DFT results

[PBEsol (partly with r2SCAN force constants) + T-matrix and Boltzmann transport] rutile tin dioxide, V_Sn, q = -4, n_def = 1 × 10²⁰ cm⁻³, no scattering by free carriers (remark: the same calculation in r2SCAN missed its lab check on dopants that give free carriers; the defect's scattering is probably a little low; the change in the bonds probably reaches beyond the atoms calculated; a lower structure may have been missed; this charge state may not be the stable one): mean phonon-defect scattering rate (1.5 THz) = 12 ns⁻¹, mean phonon-defect scattering rate (2 THz) = 61 ns⁻¹, mean phonon-defect scattering rate (3 THz) = 140 ns⁻¹, mean phonon-defect scattering rate (4 THz) = 210 ns⁻¹, mean phonon-defect scattering rate (6 THz) = 170 ns⁻¹, mean phonon-defect scattering rate (8 THz) = 150 ns⁻¹
[HISS] A-type lanthanum oxide, Mn_La, spin magnetic moments of 1 and 2 μB in charge states +3 and +2, respectively (remark: the spin is unsure; may be a broken-symmetry spin state; such values missed their lab check): relaxation energy (charge +3, from the geometry of charge +2) = 1.15 eV, Huang Rhys factor (charge +3, from the geometry of charge +2) = 41, effective phonon energy (charge +3, along the +3/+2 configuration coordinate) = 23 meV, relaxation energy (charge +2, from the geometry of charge +3) = 1.24 eV, Huang Rhys factor (charge +2, from the geometry of charge +3) = 41, effective phonon energy (charge +2, along the +3/+2 configuration coordinate) = 26 meV
[r²SCAN] hexagonal TaN (tantalum nitride) (P-6m2, no. 187), free-standing (0001) nanofilm (thickness 0.43 nm), 3 atomic layers, symmetric Ta termination (remark: magnetic here, unlike the bulk, perhaps spuriously; functionals differ widely on its moments): largest atomic magnetic moment = 0.13 μB, lowest atomic magnetic moment (negative if opposed to the largest) = 0.00 μB, net sum of the atomic magnetic moments (per 3-atom cell) = 0.26 μB
[r2SCAN with a full core hole] am-InGaZnO₄, O atom (neighbours Ga at 1.85 Å (which has 4 O), In at 2.12 Å (5 O), In at 2.15 Å (5 O); 3.6 Å from the defect) at an O vacancy (charge 0; the missing O was bonded to 3 In and 1 Ga; nearest metals Ga at 1.4 Å, In at 1.9 Å, In at 2.2 Å, In at 2.6 Å and Ga at 3.4 Å) (remark: such values missed their lab check; a learned potential made the glass): shift of the onset of the O K-edge absorption (relative to the same atom without the defect) = -0.11 eV, shift of the centroid of the O K-edge absorption (relative to the same atom without the defect) = 0.33 eV
[HSE06+rVV10 on r2SCAN+rVV10 geometries] one Al atom on suspended single-layer 1H-WSe₂ with a vacancy cluster of one W plus its six nearest-neighbour Se atoms, adatom at its adsorption site, supercell with 74 sheet atoms: highest filled level relative to the vacuum (on the atom's side) = -5.51 eV, lowest empty level relative to the vacuum (on the atom's side) = -5.06 eV
[rev-vdW-DF2] atomic Cl adsorbed on Ru/Si-terminated CsCl-type RuSi(110): zero-point energy change on adsorption = 0.02 eV, net Bader charge on the adsorbate = -0.49 e, work function change on adsorption (one adsorbate per 0.97 nm²) = 0.22 eV, highest harmonic wavenumber of the adsorbate = 222 cm-1
[HSE06 ΔSCF on r2SCAN+rVV10 geometries] bare (0001) surface of α-Al₂O₃, surface Al atom (bonded to 3 O, and to Cl of the adsorbate; 0.5 Å above the adsorbate-free surface's top heavy atom) beside reacted SiCl4 (split into Cl3Si (on Al and O) and Cl (on Al)), at a coverage of 0.73/nm² (remark: its lab check passed, but had no case like this; other products may be lower): core-level Al 2p3/2 binding-energy shift (relative to the substrate's own line) = -0.81 eV
[r2SCAN+rVV10] amorphous SiO2 with 4.1 OH per nm², reaction O-H* + HfCp(NMe2)3 → O-Hf(C5H5)(NMe2)2* + HNMe2 (HfCp(NMe2)3 = (cyclopentadienyl)tris(dimethylamido)hafnium) at a full inhibitor layer of trimethoxy(propyl)silane (bound by Si(nPr)(OMe)3 + H* → SiC5H13O2* + CH4O; 2.8 per nm²), 1.45 nm² cell (remark: not checked against measurements; a spectator ligand has slipped on or left its metal; one patch of a glass that a learned potential made; the slab has a lower form): reaction energy (from the separated reactants to the adsorbed products) = 2.18 eV
[scalar-relativistic ωB97M-V] isolated Mn⁰–Kr⁰ atom pair, lowest electronic state found, relative to the separated-atom limit (remark: not checked against measurements): interaction energy (3.25 Å apart) = 0.122 eV, interaction energy (3.5 Å apart) = 0.047 eV, interaction energy (3.75 Å apart) = 0.010 eV
[r2SCAN+rVV10//rev-vdW-DF2] CH₃NC(CH₂)NCH₃* on Ru(10-11) (remark: the same calculation in rev-vdW-DF2 missed its lab check): formation energy (against CH4(g), NH3(g) and H2(g)) = 2.87 eV
[ωB97M-V/SMD//B3LYP-D4 with no outer waters] aqueous conversion of [La(NO3)(H2O)7]²⁺ (square antiprismatic, singlet, ligand bound by 1 O) to [La(NO3)(H2O)7]²⁺ (capped square antiprismatic, singlet, ligand bound by 2 O), ligand, in any protonation state: nitrate (remark: not checked against measurements): standard Gibbs energy change at 25 °C = -10.4 kJ/mol
[r²SCAN] amorphous mixed oxide of indium, gallium and zinc in the atomic proportions 1:1:4, Zn atom (bonded to 4 O; 3.69 Å from the defect) at interstitial H (charge -1; as a hydroxyl; nearest metals Zn at 2.3 Å, In at 2.6 Å, Ga at 2.7 Å, In at 2.8 Å and Ga at 2.8 Å) (remark: not checked against measurements; a learned potential made the glass; it may ionize in a larger cell; metals trap two of the electrons, and in HSE06 such forms are almost never as stable as charge +1; without the cell's charged background, about 0.2 eV higher per unit of positive charge; with the core hole its sign may differ): initial-state Zn 1s binding-energy shift (relative to its element's mean in the defect-free film) = 0.10 eV, initial-state Zn 1s binding-energy shift (relative to the same atom without the defect) = 0.07 eV
[r2SCAN+rVV10] a shorted capacitor of monoclinic (P21/c) HfO2 (001) between Mo(110) electrodes, 8 cation planes thick, clamped to the polar phase's lattice, twofold axis a along the polar phase's long axis, bcc Mo strained to fit the film, abrupt single-domain model, at the wider of its two interfaces (remark: not checked against measurements): areal density of contacts from the film's O to the electrode's Mo = 12.7 per nm², shortest length of contacts from the film's O to the electrode's Mo = 2.09 Å, mean length of contacts from the film's O to the electrode's Mo = 2.22 Å, areal density of contacts from the film's Hf to the electrode's Mo = 25.5 per nm², shortest length of contacts from the film's Hf to the electrode's Mo = 2.81 Å, mean length of contacts from the film's Hf to the electrode's Mo = 3.35 Å
[ωB97M(2)//PBE0-D3(BJ)] the gas-phase reaction GeEt4 + H2O → GeEt3(OH) + C2H6 (remark: not checked against measurements; the barrier from the reactants' complex may be much higher): activation enthalpy at 298 K (one step, from separated reactants) = 214.0 kJ/mol
[GGA-PBEsol] vacant Al site on the (112) surface of tetragonal D0_22 Al₃Hf with Al termination, most stable rearrangement of the surface atoms found with 1×1 periodicity (remark: not checked against measurements; its lowest form is Hf vacancy plus Hf on Al's site): effective formation energy (against the bulk, stoichiometric crystal at 300 °C) = 0.99 eV
[LAK on r2SCAN geometries] non-crystalline In-Ga oxide of metal composition In:Ga = 3:1, In atom (bonded to 6 O; 2.55 Å from the defect) at an O vacancy (charge +2; the missing O was bonded to 2 In and 1 Ga; nearest metals In at 2.4 Å, In at 2.5 Å, Ga at 3.0 Å, In at 3.2 Å and Ga at 3.4 Å) (remark: such values missed their lab check, which had only other elements; a learned potential made the glass): quadrupole coupling C_Q of ¹¹⁵In = 231 MHz
[ωB97M(2)//PBE0-D3(BJ)] gas-phase reaction Ga(CF3)Cl2 → Ga(CF3)Cl + Cl (remark: not checked against measurements): bond dissociation enthalpy at 298 K = 413.4 kJ/mol
[GGA-PBEsol] B1-MgO/B1-BeO (110) superlattice, repeating sequence of 1 then 1 cation planes, unstressed cell (remark: not checked against measurements; the rock-salt cell is probably only metastable): energy relative to 0.5 rock-salt MgO + 0.5 wurtzite BeO = 471.0 meV per formula unit
[PBE0-D3(BJ)/SMD//B3LYP-D4 with no outer waters] aqueous conversion of [BiF(H2O)7]²⁺ (dodecahedral, singlet) to [BiF(H2O)6]²⁺ (pentagonal bipyramidal, singlet), balancing H2O in the liquid state (remark: not checked against measurements): standard Gibbs energy change at 25 °C = 6.8 kJ/mol
[HSE] V_O + NH near the interface of a-SiO₂ on a-InGaZnO₄ (model no. 2), z = 1.3 Å into amorphous InGaZnO₄, with z = 0 at interface 2 (remark: one site in one model; a lower structure may be missing; the passivant doesn't stay bonded at the defect; includes a wider rearrangement of the stack; an unsure charge correction; not checked against measurements): passivation reaction energy (negative if exothermic) exchanging atoms with N2 molecules and H2 molecules (Fermi level at mid-gap of amorphous InGaZnO4) = 1.70 eV, passivation reaction energy (negative if exothermic) from NH3, releasing H2 (Fermi level at mid-gap of amorphous InGaZnO4) = 2.82 eV
[harmonic transition-state theory on RPBE//rev-vdW-DF2] cleavage of iodine from surface-bound SiCl₃I, with SiCl₃ and I both staying adsorbed, on NiSi₂(111) terminated by silicon (remark: the reactant is unbound in this method, so this means little): log10 of the forward rate constant in s⁻¹ (200 °C) = 4.9, log10 of the forward rate constant in s⁻¹ (300 °C) = 6.2, log10 of the forward rate constant in s⁻¹ (400 °C) = 7.1
[HSE06 on r2SCAN geometries] non-crystalline Ga-Zn oxide of metal composition Ga:Zn = 1:2, Ga atom (bonded to 4 O; 2.87 Å from the defect) at interstitial H (charge -1; as H on metal; nearest metals Ga at 1.6 Å, Zn at 1.8 Å, Zn at 2.8 Å, Ga at 2.9 Å and Ga at 2.9 Å) (remark: such values missed their lab check; a learned potential made the glass; usually not the lowest form at this charge): quadrupole coupling C_Q of ⁷¹Ga = 20.3 MHz
[LAK on r2SCAN geometries] amorphous In-Zn oxide (In:Zn = 5:1), O atom (bonded to 4 In; 3.22 Å from the defect) at an O vacancy (charge +2; the missing O was bonded to 3 In; nearest metals In at 2.0 Å, In at 2.3 Å, In at 2.7 Å, In at 3.2 Å and In at 3.3 Å) (remark: such values missed their lab check; a learned potential made the glass): quadrupole coupling C_Q of ¹⁷O = -2.91 MHz
[ωB97X-D3(BJ)] gaseous VOBr3⁺, doublet, cation of: tribromooxovanadium: Hirshfeld charge on the V atom = 0.49 e, Hirshfeld charge on the O atom = -0.14 e, least positive Hirshfeld charge on one Br atom = 0.14 e, most positive Hirshfeld charge on one Br atom = 0.25 e, Hirshfeld spin population on the V atom = -0.09, Hirshfeld spin population on the O atom = 0.01
[ωB97M-V//ωB97X-D3(BJ)] dissociative ionization of gaseous SiH₂(AsH₃) by electron impact to give SiH₂ + AsH₃⁺ + 2 e⁻ (remark: not checked against measurements): thermochemical threshold energy at 0 K = 10.43 eV
[GGA-PBEsol] wurtzite AlN with La on 8.33% of the cation sites, (0001) film at +1% biaxial strain, one quasi-random Al44La4N48 cell, single domain (remark: not checked against measurements): piezoelectric constant e33 = 1.82 C/m², piezoelectric constant e31 = -0.59 C/m², piezoelectric constant e15 = -0.39 C/m², piezoelectric constant e31,f of a clamped film = -1.26 C/m²
[r2SCAN+rVV10] otherwise H-passivated Si(111) surface, reaction Si2H6(g) → Si2H5* + H* (dissociative adsorption) at two neighbouring top atoms (bare Si and bare Si), surface cell area 1.15 nm² (remark: the saddle may be that of another motion): Si-Si distance at the transition state (a bond that the reaction forms) = 3.52 Å, H-Si distance at the transition state (a bond that the reaction forms) = 1.75 Å, Si-H distance at the transition state (a bond that the reaction breaks) = 1.62 Å, lower bound on the transition state's imaginary frequency = 41 cm-1
[ωB97M-V//ωB97X-D3(BJ)] gas-phase dissociation SiF4(NHMe2) → SiF4 + HNMe2 (remark: not checked against measurements): bond dissociation energy at 0 K = 0.55 eV
[RPBE on rescaled rev-vdW-DF2 geometries] outward hopping of F atoms at the NiAl(110) surface with Al/Ni termination, 1.4 × 10¹⁴ F atoms/cm², migration from the most favorable site 2.15–4.3 Å deep to the most favorable one no deeper than 2.15 Å (remark: not checked against measurements): overall barrier (without zero-point energy) = 0.22 eV
[ωB97M-V/C-PCM//B3LYP-D4] Si nitride Si-N bond cleavage by H₂F₃⁻ (Si(NHSiH₃)₂(OH)-NHSiH₃ cluster, aqueous phase), with 3 extra explicit water molecules and 1 M etchant, via an associative route (remark: this method missed its lab check): Gibbs energy of the reactant complex relative to the separated reactants (25 °C) = 21.3 kJ/mol, Gibbs energy of the first transition state relative to the separated reactants (Si-F forms, 25 °C) = 58.1 kJ/mol, Gibbs energy of the intermediate relative to the separated reactants (adduct, 25 °C) = 15.8 kJ/mol, Gibbs energy of the product complex relative to the separated reactants (25 °C) = -32.8 kJ/mol
[PBEsol + Boltzmann transport with electron-phonon scattering] tetragonal Zr₂Cd (I4/mmm, no. 139) (remark: the same calculation in r2SCAN missed its lab check on Hall coefficients for a constant mean free path): ordinary weak-field Hall coefficient at 295 K (negative if electron-like) (field along a) = 6.01 ×10⁻¹⁰ m³/C, ordinary weak-field Hall coefficient at 295 K (negative if electron-like) (field along c) = -0.647 ×10⁻¹⁰ m³/C, ordinary weak-field Hall coefficient at 295 K (negative if electron-like) (averaged over directions) = 3.79 ×10⁻¹⁰ m³/C, phonon-limited Hall mobility at 295 K (from the means over directions) = 14 cm²/(V s)
[HSE] LiNbO3-type lithium tantalate, B_Ta (remark: a charge may not be stable; the carriers may be the host's own; the host's gap is unsure): transition level above valence band (+4/+3) = 0.14 eV, transition level below conduction band (+4/+3) = 5.34 eV